First-principles data

Within HSE06, NbIrCu4 [F-43m] (remark: doubtful: the average over energy may be far from the value at the Fermi level itself, and can even change the other way) is found to have a N(E) within ~0.2 eV of EF of 0.064 states/eV per atom.
Within PBEsol, KLiMgS2 [I-4m2] is found to have a B0 of 27 GPa.